Computed values

[OFR2] Au2Ag (space group Cmcm), (100) surface, 10.2 Å film (remark: doubtful: it includes the strain energy of another functional's geometry): surface energy per unit area = 1.1 J m-2
[PBEsol] CaRhGeSi₂ (space group I4mm, No. 107), (100) surface plane, d_slab = 4.2 Å: surface energy per unit area = 1.2 J m-2
[PBEsol] CaBiS₂Cl (space group C2/m, No. 12), (100) surface plane, d_slab = 19.7 Å: surface energy per unit area = 0.4 J m-2
[r²SCAN+D3(BJ)] CdCN2 (space group R-3m), (11-20) surface, 8.8 Å film: surface energy per unit area = 0.7 J m-2
[r²SCAN+SOC] Ru₃PtGeSi₃ (space group P4mm, No. 99), (110) surface plane, d_slab = 8.5 Å (remark: doubtful: it includes the strain energy of another functional's geometry): surface energy per unit area = 0.9 J m-2
[N12] TaRuAu intermetallic (space group I4mm, No. 107), (110) surface plane, d_slab = 11.7 Å: surface energy per unit area = 2.1 J m-2
[MACE-MPA-0+D3(BJ) (machine-learned potential)] bismuth gallium oxide BiGaO₃ (space group Pmc2₁, No. 26), (010) surface plane, d_slab = 5.9 Å: surface energy per unit area = 1.0 J m-2
[MACE-MPA-0 (machine-learned potential)] Si2CGe (space group C2), (100) surface, 6.9 Å film: surface energy per unit area = 1.0 J m-2
[PET-MAD-S 1.6 (machine-learned potential)] Sc₅GeTe₅ (space group C2/m, No. 12), (100) surface plane, d_slab = 6.0 Å: surface energy per unit area = 1.0 J m-2
[WC] TiPdAu₂ intermetallic (space group Pmmn, No. 59), (100) surface plane, d_slab = 7.0 Å (remark: doubtful: it includes the strain energy of another functional's geometry): surface energy per unit area = 1.7 J m-2
[HSE06] TiVZn₄ intermetallic (space group P4/mmm, No. 123), (101) surface plane, d_slab = 10.6 Å (remark: doubtful: it includes the strain energy of another functional's geometry): surface energy per unit area = 1.8 J m-2
[MACE-MPA-0 (machine-learned potential)] rhombohedral KO₃I, (112̄0) surface plane, d_slab = 6.2 Å: surface energy per unit area = 0.2 J m-2